First-principles data

[r²SCAN+SOC] (010) Mn2Rh3Si surface in Cmmm, 6.3 Å film: total magnetic moment per atom = 1.52 μB per atom
[SCAN+rVV10] Ce2YCd9 in Immm: total magnetic moment per atom = 0.19 μB per atom